DFT results

Q: What does r2SCAN+rVV10 give for the reaction HCl(g) → Cl* + H* (dissociative adsorption) at the two atoms of one dimer (bare As and bare As) on clean (001) surface of InAs in the β2(2×4) structure (top dimer, 2.96 nm² surface cell)?
A: The d(Cl–As) at the TS (bond formed) is 3.26 Å, the d(H–As) at the TS (bond formed) is 1.54 Å, the R(Cl-H) in the transition-state geometry, bond broken is 2.10 Å and the lower bound on the TS imaginary frequency is 494 cm^-1.